r2SCAN predicts that Sn incorporated on the Nb sublattice (SnNb) in Ba3SrNb2O9 (P-3m1) (1 in 4) has a calculated widest band gap in the vicinity of the Fermi level of 3.190 eV and a calculated electronic gap between occupied and empty levels of 0.000 eV.
SG4 gives a neutral Si interstitial in Sc2FeSiSn (C2/m) (30-atom cell) a D(E) averaged from about 0.4 eV below to about 0.4 eV above EF of 0.667 states/eV per atom.
r2SCAN predicts that monoclinic Sr2SiO4 has an average volume per atom of 14.0 Å³ per atom.
PBEsol+DMFT gives the (100) surface of BaNiZnAs2 (I-4m2) (4.1 Å film) a maximum PM-phase persistent d-shell moment of 0.126 μB, an instantaneous d-shell moment (maximum over sites) of 0.963 μB and a mass enhancement m*/m of 1.238.
TM gives a neutral F interstitial (F_i) in SrCu3O4 (Pm-3n) (32-atom cell, from the pure elements) (remark: doubtful: it includes the strain energy of another functional's geometry) a formation energy of -0.60 eV.
BLYP gives a (11-20)-oriented surface of AgTlO2 (R-3m) (8.6 Å film) a VBM depth below vacuum of 5.11 eV.
r2SCAN+SOC gives a (110)-oriented surface of Hf4ZrC5 (I4/m) (15.5 Å film) a D(E) averaged from about 0.2 eV below to about 0.2 eV above EF of 0.116 states/eV per atom.
PBEsol predicts that a neutral Zn interstitial (Zn_i) in ZnCr2Te4 (Fd-3m) (28-atom cell, from the pure elements) has a formation energy of 1.28 eV.